{"compound": "magnesium cadmium zinc oxide MgCdZnO3", "space_group": "Cm", "system": "uniaxially strained by +1% along [001]", "method": "PBE", "computed band gap [eV]": 0.89}
{"compound": "MgZnSe2", "space_group": "P3m1", "system": "-1.6% biaxial strain in the (0001) plane", "method": "PBEsol", "computed band gap [eV]": 1.61}
{"compound": "AuNaC2N2", "space_group": "R-3", "system": "(0001) biaxial strain, ε = -1%", "method": "HSE06@PBE", "computed band gap [eV]": 1.93}
{"compound": "zinc-blende aluminium arsenide", "space_group": "F-43m", "system": "-3% biaxial strain parallel to (001), zero out-of-plane strain", "method": "GW (G0W0 from LDA)", "computed band gap [eV]": 1.73, "experiment": "unstrained AlAs (F-43m): band gap 2.23 eV"}
{"compound": "Hg5Se2Te3", "space_group": "Cm", "method": "r2SCAN+D4", "computed band gap [eV]": 0.00}
{"compound": "HgSiN2", "space_group": "P3m1", "system": "external pressure of 10 GPa", "method": "HSE06+D3(BJ)", "computed band gap [eV]": 0.00}
{"compound": "AlGaN2", "space_group": "P3m1", "system": "-1.5% uniaxial strain along [1-100]", "method": "WC", "computed band gap [eV]": 2.59}
{"compound": "ordered CdS0.5Se0.5", "space_group": "P3m1", "system": "-4.5% biaxial strain parallel to (0001), zero out-of-plane strain", "method": "HSE06@PBE", "computed band gap [eV]": 1.70}
{"compound": "GeSi2N4", "space_group": "Pm", "system": "external pressure of 5 GPa", "method": "HSE06@PBE", "computed band gap [eV]": 5.25}
{"compound": "CrO3 (chromic anhydride)", "space_group": "Ama2", "method": "GW (G0W0 from PBEsol)", "computed band gap [eV]": 4.00, "experiment": "optical gap 2.0 eV"}
{"compound": "InGaAl2O6", "space_group": "Cm", "system": "-2% uniaxial strain along [100]", "method": "PBEsol", "computed band gap [eV]": 2.57}
{"compound": "Ag2Hg intermetallic", "space_group": "P6/mmm", "system": "constrained to the Ag2Bi lattice", "method": "PW91", "computed band gap [eV]": 0.00}